DFT results

α-cristobalite SiO2(101) with 4.9 ≡Si-OH per nm² (one OH per surface Si bearing it), etch step (*NH)2(*O)SiF + HF(g) + NH3(g) → (*NH)(*O)SiF2···*NH2 + NH3(g) (HF adding across the Si-N back bond, with NH3 as the proton's relay; NH in place of two of the site's O neighbours), 1.63 nm² supercell by rev-vdW-DF2//r²SCAN+rVV10 (remark: r2SCAN+rVV10 missed its lab check on barriers; a higher saddle may lie on the way; the saddle covers only a later part of the step; the saddle covers only part of the step) -> reverse barrier (from the adsorbed products) 0.16 eV